First-principles data

Task: estimate the r²SCAN result for Mo5 Ta4 [P-3m1].
Answer: mean density of states in a window of roughly ±0.2 eV centred on E<sub>F</sub> 0.553 states/eV per atom

Q: What does r²SCAN give for HfNi5 [F-43m] (remark: doubtful: the cells may be in different spin or electronic states, so their differences needn't come from the stated change)?
A: The mean density of states in a window of roughly ±0.2 eV centred on E<sub>F</sub> is 0.767 states/eV per atom.

Q: What does GGA-PBEsol give for NiZnAl [P42/mmc]?
A: The mean density of states in a window of roughly ±0.2 eV centred on E<sub>F</sub> is 0.371 states/eV per atom, the Voigt–Reuss–Hill shear modulus is 62.42 GPa, the VRH Young's modulus is 159.7 GPa, the elastic tensor component C<sub>11</sub> is 235.6 GPa, the elastic tensor component C<sub>12</sub> is 30.16 GPa and the elastic tensor component C<sub>13</sub> is 72.62 GPa.

Task: estimate the GGA-PBEsol result for As1 S1 Sn2 [R-3m] (-1.2% [11-20] uniaxial strain).
Answer: mean density of states in a window of roughly ±0.2 eV centred on E<sub>F</sub> 0.518 states/eV per atom, Fermi velocity averaged over the Fermi surface 6.798 10⁵ m/s, total energy per atom referenced to zero strain 0.318 meV/atom and stress along the uniaxial loading direction (positive for tension) -0.513 GPa